Calculated properties

Crystal; Case; Method; Remark; Result
amorphous SiO₂ structure of typical density obtained via bond-switching moves; one CO2 molecule; PBE0-D3(BJ) on r2SCAN+rVV10 geometries; "not checked against measurements; the glass is a bond-switching model"; dissolution energy at the most favourable site (referenced to the free gas, negative for binding, 5-cell median) -0.42 eV
hydrogenated amorphous silicon nitride (SiN:H) with 20% H (modelled as Si44N62H26); one Kr atom; rev-vdW-DF2 on r2SCAN+rVV10 geometries; "not checked against measurements; the glass is a bond-switching model"; dissolution energy at the most favourable site (referenced to the free gas, negative for binding, 5-cell median) 0.53 eV
BPSG with an atomic ratio B:P:Si = 3:2:14 (modeled as Si₂₈B₆P₄O₇₅); one Ne atom; r2SCAN+rVV10; "not checked against measurements; the glass is a bond-switching model"; "dissolution energy at the most favourable site (referenced to the free gas, negative for binding, 5-cell median) -0.16 eV; ZPE-corrected solution energy at the most stable site (relative to the free gas, negative if bound, median of 5 cells) -0.15 eV"
fluorosilicate glass (SiOF) with 7 atomic percent fluorine (model composition Si₃₆F₈O₆₈); one Xe atom; r2SCAN+rVV10; "not checked against measurements; the glass is a bond-switching model"; "dissolution energy at the most favourable site (referenced to the free gas, negative for binding, 5-cell median) -0.30 eV; ZPE-corrected solution energy at the most stable site (relative to the free gas, negative if bound, median of 5 cells) -0.29 eV"
a-C:H network whose H atomic fraction is 36% (represented by C₉₆H₅₄); one NO molecule; r2SCAN on r2SCAN+rVV10 geometries; "not checked against measurements; the glass is a bond-switching model; the search can miss sites where the gas takes an electron or reacts"; dissolution energy at the most favourable site (referenced to the free gas, negative for binding, 5-cell median) -0.13 eV